First-principles data

1. MnCoNi₂ (No. 47), uniaxial strain ε = +1.5% along [010]: PBE lattice constant a 2.540 Å, lattice constant b 3.602 Å, lattice constant c 5.024 Å, density 8.354 g/cm³, mean distance to the nearest neighbour 2.475 Å, shortest distance from Co to its first shell of neighbours 2.512 Å
2. chalcopyrite MgSiP₂ (No. 122): PBEsol lowest optical phonon at the zone centre (negative if imaginary) 114.5 cm⁻¹